An O atom (of a hydroxyl; neighbours Zn at 1.93 Å (which has 4 O), Ga at 1.96 Å (5 O); H at 0.981 Å; 0.98 Å from the defect) at interstitial H (charge -1; as a hydroxyl; nearest metals Ga at 2.4 Å, Zn at 2.5 Å, Zn at 2.5 Å, Zn at 2.9 Å and Ga at 3.1 Å) in low-density amorphous InGaZnO4 (5.53 g/cm³) was studied in HSE06 ΔSCF on r2SCAN geometries (remark: a learned potential made the glass; it may ionize in a larger cell; metals trap two of the electrons, and in HSE06 such forms are almost never as stable as charge +1; includes a lasting rearrangement of the glass; without the cell's charged background, about 0.2 eV higher per unit of positive charge), where its ΔBE(O 1s) relative to the O mean in the defect-free film equals 0.77 eV.
An O atom (in C5MoO5; bonded to C; accepting an H bond from O; one of 4 alike) of the adsorbed product of the step Mo(CO)6 → Mo(CO)5* + CO on (101)-oriented α-cristobalite SiO2 with a single-silanol surface concentration of 4.9 × 10¹⁴ cm⁻² (at a coverage of 0.61/nm²) was studied in HSE06 ΔSCF on r2SCAN+rVV10 geometries (remark: not checked against measurements; the product may have lower forms), where its core-level O 1s binding-energy shift (relative to O bonded to C in gaseous hexacarbonylmolybdenum) equals -1.06 eV.